r2SCAN+rVV10 run on a-Al3O3N, reaction Al-O + HBr → Al-Br + H-O of one molecule with one Al-O bond, at one 1.93 Å bond picked for a low product, with the attacked Al bonded to 5 O, and the leaving O to 3 Al at angles of 113° and 124° to the bond, in the product (remark: a learned potential made the glass; other bonds change too; the molecule falls apart with no barrier) finished: Bader charge on the attacked Al atom = 2.49 e, Bader effective charge of the departing O atom = -1.50 e, net Bader charge on the reacting molecule's Br = -0.80 e, Bader charge q(H) of the transferred atom = 0.63 e